Computed values

crystal, case, theory, remark, result
"polar orthorhombic (Pca21) Hf0.5Zr0.5O2 with La on 6.25% of the cation sites, compensating vacancies on 1.56% of the O sites and uncompensated vacancies on 3.12% of the O sites", "stress-free, one quasi-random Hf15Zr15La2O61 cell, uniform polarization reversal with the polar and spacer layers swapping roles", DFT-PBEsol, not checked against measurements; an electronic state is unsure, energy difference between the reversed and initial states at fixed dopant positions 44.1 meV per formula unit
polar orthorhombic (Pca21) Hf0.5Zr0.5O2 with S on 1.56% of the anion sites, "stress-free, one quasi-random Hf16Zr16O63S cell, uniform polarization reversal with the polar and spacer layers swapping roles", r2SCAN+rVV10, not checked against measurements, "energy difference between the reversed and initial states at fixed dopant positions 24.7 meV per formula unit; spontaneous polarisation along c, taken as half the switched charge 53.2 μC/cm2"
polar orthorhombic (Pca21) Hf0.5Zr0.5O2 with Al on 12.5% of the cation sites and W on 6.25% of the cation sites, "stress-free, one quasi-random Hf13Zr13Al4W2O64 cell, uniform polarization reversal with the polar and spacer layers swapping roles", DFT (LDA), not checked against measurements, "energy difference between the reversed and initial states at fixed dopant positions -17.8 meV per formula unit; spontaneous polarisation along c, taken as half the switched charge 44.6 μC/cm2"
ferroelectric orthorhombic (Pca2_1) Hf0.5Zr0.5O2 with 1.56% uncompensated oxygen vacancies (per O site), "(001) film at 0% biaxial strain, one quasi-random Hf16Zr16O63 cell, uniform polarization reversal through the tetragonal structure", DFT-r2SCAN, not checked against measurements, "energy difference between the reversed and initial states at fixed dopant positions -0.3 meV per formula unit; spontaneous polarisation along c, taken as half the switched charge 52.7 μC/cm2"
polar Pca2₁ phase of ZrO2 with 3.12 cat.% Ba and 6.25 cat.% Nb, "stress-free, one quasi-random Zr29Nb2BaO64 cell, uniform polarization reversal with the polar and spacer layers swapping roles", DFT-PBEsol, not checked against measurements, "energy difference between the reversed and initial states at fixed dopant positions -0.6 meV per formula unit; spontaneous polarisation along c, taken as half the switched charge 54.1 μC/cm2"
polar orthorhombic (Pca21) HfO2 with La on 9.38% of the cation sites and V on 9.38% of the cation sites, "stress-free, one quasi-random Hf26La3V3O64 cell, uniform polarization reversal with the polar and spacer layers swapping roles", DFT (LDA), not checked against measurements; the polar phase is strongly distorted, "energy difference between the reversed and initial states at fixed dopant positions 5.7 meV per formula unit; spontaneous polarisation along c, taken as half the switched charge 48.1 μC/cm2"
ferroelectric orthorhombic (Pca2_1) ZrO2 with 3.12% uncompensated oxygen vacancies (per O site), "(001) film at +2% biaxial strain, Zr32O62 cell, uniform polarization reversal through the tetragonal structure", DFT-r2SCAN, not checked against measurements; an electronic state is unsure; the tetragonal structure is distorted, "energy difference between the reversed and initial states at fixed dopant positions 0.1 meV per formula unit; spontaneous polarisation along c, taken as half the switched charge 45.6 μC/cm2"
polar Pca2₁ phase of HfO2 with 6.25 cat.% Sc and compensating vacancies on 1.56% of O sites, "(111) film at +2% biaxial strain, one quasi-random Hf30Sc2O63 cell, uniform polarization reversal with the polar and spacer layers swapping roles", DFT-PBEsol, not checked against measurements, "energy difference between the reversed and initial states at fixed dopant positions 5.0 meV per formula unit; spontaneous polarisation along c, taken as half the switched charge 44.9 μC/cm2"
polar Pca2₁ phase of HfO2 with 6.25 cat.% Ca and 6.25 cat.% W, "stress-free, one quasi-random Hf28Ca2W2O64 cell, uniform polarization reversal with the polar and spacer layers swapping roles", DFT (LDA), not checked against measurements, "energy difference between the reversed and initial states at fixed dopant positions -3.3 meV per formula unit; spontaneous polarisation along c, taken as half the switched charge 56.6 μC/cm2"